First-principles data

- a-In–Ga–Zn–O with cation ratio In:Ga:Zn = 3:1:1, O atom (bonded to 3 In and 1 Zn; 2.58 Å from the defect) at an O vacancy (charge +2; the missing O was bonded to 2 In, 1 Ga and 1 Zn; nearest metals Zn at 2.3 Å, In at 2.5 Å, In at 2.7 Å, Ga at 2.9 Å and In at 3.1 Å): r²SCAN (remark: such values missed their lab check; a learned potential made the glass) C_Q (e²qQ/h) of ¹⁷O 3.54 MHz, electric field gradient asymmetry parameter 0.19
- ordered Hf0.5Zr0.5O2 (Pc, No. 7), manganese substituting for hafnium, polar orthorhombic phase, Hf and Zr in alternate (001) planes, charge -1, spin 2, about C1 symmetry, nucleus: O with 2 Zr at 1.97 to 2.09 Å and 1 Mn at 2.12 Å, 2.12 Å from the atom with the most spin: r2SCAN on HSE06 geometries ¹⁷O nuclear quadrupole coupling e²Qq/h 1.26 MHz, net spin within the atom's Voronoi cell 0.084 electrons
- F adsorbed on clean Ru(10-10), coverage 13.1 nm⁻², reaction HF(g) → F(surface) + 1/2 H2(g), 0.92 nm² cell: r2SCAN+rVV10 (remark: this method missed its lab check; r2SCAN+rVV10's magnetism here may be an artefact) mean reaction energy between zero coverage and this coverage -0.44 eV
- wurtzite AlN (P63mc, No. 186), interstitial nitrogen, charge +3, Cs symmetry: PBEsol at r2SCAN's lattice N–N bond length at the defect 1.145 Å
- 1T-HfS2, titanium substituting for hafnium: r2SCAN+rVV10 number of unpaired electrons per defect of charge 0 0.0, number of unpaired electrons per defect of charge -1 1, Ti site-projected magnetic moment inside the PAW augmentation sphere, defect charge -1 0.69 μ_B
- individual Al atom on the (100) surface of Au: transition-state theory on r2SCAN+rVV10 (remark: this method missed its lab check on barriers; a lower route may have been missed; the prefactor is assumed, and may be tenfold off) site-exchange rate per path with a top-layer atom, 25 °C 9.2e+10 s⁻¹, site-exchange rate per path with a top-layer atom, 100 °C 2.2e+11 s⁻¹
- bilayer of GaSe-type In2SeTe (Se-In-In-Te from the bottom) midway between AbbA BaaB and AbbA CbbC stacking, sites lettered from the bottom, anions in capitals: HSE06-D3(BJ) on r2SCAN+rVV10 geometries (remark: not checked against measurements) electrostatic potential jump from the vacuum below to the vacuum above 519.9 mV
- a-In–Ga–Zn–O with cation ratio In:Ga:Zn = 1:4:1, Ga atom (bonded to 5 O; 3.66 Å from the defect) at an O vacancy (charge 0; the missing O was bonded to 3 Ga and 1 Zn; nearest metals Ga at 1.4 Å, Ga at 1.8 Å, Ga at 2.4 Å, Zn at 2.5 Å and Ga at 3.7 Å): LAK on r2SCAN geometries (remark: such values missed their lab check; a learned potential made the glass) gallium-71 quadrupolar coupling C_Q 15.9 MHz
- the aqueous cleavage of the Si-N bond of Si(CH3)2(NH2)-NHSiH3 (a cluster model of SiCN) by HO2⁻ (keeping its O-O bond), 3 further explicit waters, etchant at 1 mol/L, associative path: ωB97M-V/SMD//B3LYP-D4 (remark: this method missed its lab check; the change with temperature is unreliable; ωB97M-V's Si-N barriers are far below those from measured etch rates) activation free energy at 80 °C (largest rise from the reactants or any earlier minimum) 89.3 kJ mol⁻¹, log10 of the Eyring rate constant per bond (s⁻¹) at 80 °C and 1 M etchant -0.3
- Si(110) surface with all other sites capped by H, band of the Si-H stretch of SiH bonded to three Si (the higher in wavenumber of 2 such; one mode per cell) at the reacting site after the step H2O(g) → OH* + H* (at two bonded surface atoms (bare Si and bare Si)), 1.3 nm² cell: PBEsol (remark: the product may have lower forms) band position (harmonic approximation) 2081 cm-1
- (V_N + 2H) defect near the interface of Si3N4 on the polar surfaces of Al0.25Ga0.75N, 1.2 Å into the amorphous Si3N4 from interface 1, the metal face, (0001), of Al0.25Ga0.75N against Si3N4: r²SCAN (remark: one site in one model; not checked against measurements) ΔE(passivation) with H2 molecules as the source or sink of atoms, for εF at midgap in Al0.25Ga0.75N (negative values exothermic) -0.82 eV
- second intermediate in the aqueous cleavage of the Si-C bond of SiF3-C6H5 (a cluster model of a low-k film, as made or after a plasma) by F⁻, 3 further explicit waters, etchant at 1 mol/L, associative path; at this point: adduct: B3LYP-D4/C-PCM length of the Si–C bond to the leaving group 1.918 Å, length of the new Si-O bond 2.007 Å, new bond–leaving group bond angle 88 deg
- a-CaMgSi2O6, one He atom, at one cell's lowest site, centred 2.9 Å from the nearest atom of the undisturbed glass, closest contact He to O 2.91 Å: r2SCAN+rVV10 (remark: not checked against measurements; a learned potential made the glass) binding energy of the dissolved species in the host (free gas as zero, negative if bound) -0.05 eV, ΔZPE of dissolution 0.02 eV
- HBr on hydroxylated MgO(111) bearing 13.1 bridging OH groups per nm², coverage 1.09 per nm², intact: ωB97M-V//r2SCAN+rVV10 (remark: not checked against measurements; at best metastable, as a reacted form is lower in r2SCAN+rVV10) Ead (negative values indicate attraction to the surface) -0.20 eV
- Ta2NiSe7 (C2/m), r2SCAN structure, axes b < a < c: PBEsol (remark: without dispersion, so weakly bound layers or chains may lie too far apart) Fermi velocity averaged over the Fermi surface 3.09 ×10⁵ m/s
- Ga_i in amorphous Y2O3, mean over cells' lowest sites: r2SCAN+rVV10 on r2SCAN geometries (remark: not checked against measurements; a learned potential made the glass) (0/+) thermodynamic transition level above the valence band edge 3.59 eV
- S vacancy near the interface of amorphous HfO2 on monolayer MoS2, 1.5 Å into the monolayer MoS2 from interface 2, total charge +1, reaction: H in the S vacancy → the vacancy + H on a nearby anion: HSE06+D3(BJ) + transition-state theory with a kT/h prefactor (remark: one path at one site in one model; the products have a lower arrangement; not checked against measurements) log10(k_rev/s⁻¹) with zero-point energy correction at 125 °C -17.5, log10(k_rev/s⁻¹) with zero-point energy correction at 400 °C -4.8
- Y-doped GaAs (F-43m, 6.9×10²⁰ cm⁻³, 3.12% of Ga sites substituted), periodic array of neutral dopants, at the undoped r2SCAN lattice, no spin-orbit coupling: HSE06 on r2SCAN geometries (remark: not checked against measurements) valence-band shift ΔEv relative to the undoped crystal, aligned at the host cores -0.061 eV, fraction of spectral weight preserved at the valence band edge 97 %, Y contribution to the valence band maximum 3.1 %, EC(doped) − EC(undoped) with the host cores aligned 0.023 eV, spectral weight retained by the conduction band edge 91 %, atom-projected weight of Y at the conduction band edge EC 0.1 %
- hydroxylated wurtzite ZnO(0001), with 5.6 bridging OH per nm², F atom (bonded to Cl) of intact adsorbed ClF3, coverage 0.92 per nm²: r2SCAN+rVV10 (remark: the slab has an unscreened polarization field; partly dissociated, with a bond stretched by over 18%; at best metastable, as a reacted form is lower; a bond of the surface opens) d_F-Cl 1.70 Å, vertical position with respect to the top non-H surface atom prior to adsorption 2.3 Å
- ZrN (Fm-3m), under a constant hydrostatic pressure of 4 GPa, in tension along [100], other stresses relaxed, stress and strain counted from the hydrostatic state: PBEsol (remark: not checked against measurements; in r2SCAN an instability sets in before the peak) ideal tensile strength (first maximum of the true stress) 34.6 GPa, engineering strain at the peak of the tensile stress–strain curve 12.5 %
- silanol-terminated SiO2 (α-cristobalite, (101) face) with 4.9 single ≡Si–OH sites per nm², C atom (in a molecule with no bond to the surface; bonded to 2 H, N and C; one of 2 alike) of intact adsorbed HNEt2, coverage 0.61 per nm²: PBEsol ΔSCF on r2SCAN+rVV10 geometries (remark: not checked against measurements; at best metastable, as a reacted form is lower) core-level C 1s binding-energy shift (relative to C bonded to 2 H, N and C in gaseous HNEt2) 0.13 eV
- Si0.5Ge0.5(100)-(2×1), with one Cl on each dimer atom, etch step H(g) → H (on its neighbour Si), with the surface's Si-Si parted (the first reaction of H• near the Si-Si back bond of (*Ge)(*GeCl)(*Si)SiCl), 1.22 nm² cell: transition-state theory on rev-vdW-DF2//r2SCAN+rVV10 (remark: r2SCAN+rVV10 missed its lab check on barriers; a lower path may exist; another bond may react more easily; one random arrangement of the alloy; semilocal DFT tends to lower or remove radicals' barriers; the saddle may be that of another motion) log10 of the rate of passing over the activation barrier in s⁻¹ per available site, gas reactant at 1 Torr, 25 °C 5.5, log10 of the rate of passing over the activation barrier in s⁻¹ per available site, gas reactant at 1 Torr, 250 °C 5.4, log10 of the rate of passing over the activation barrier in s⁻¹ per available site, gas reactant at 1 Torr, 600 °C 5.4
- bromellite (BeO), chromium interstitial migration, path: the lowest for long-range travel within one plane, charge +3: HSE06 (remark: a rival form or path lies close; not checked against measurements) pressure derivative of the migration barrier, dE_m/dP -0.8 Å^3
- AlH(CH3)/Al3Sc(111) (Al/Sc termination, acac precoverage 2.5 × 10¹⁴ cm⁻²), 2.03 nm² cell, acac: acetylacetonate: RPBE//rev-vdW-DF2 (remark: the same calculation in rev-vdW-DF2 missed its lab check on clean surfaces) formation energy relative to Al(s) and CH4(g) 0.04 eV